Simulation summary

Compound	System	Method	Remark	Bonded I–Ti distance [angstrom]	Vertical offset Δz from the highest non-H atom of the pre-adsorption surface [angstrom]
clean monoclinic ZrO2(-111) surface	I atom (in I3Ti; bonded to Ti) of reacted TiI4 (split into I3Ti (on O and Zr) and I (on Zr)), coverage = 0.75/nm2	r2SCAN+rVV10	other products may be lower	2.64	3.9